Simulation summary

Fe2 Ga1 V1 (space group Fm-3m), -0.75% biaxial strain in the (001) plane by DFT (PBEsol) (remark: without LO-TO splitting) -> ω_max(Γ) 314 cm-1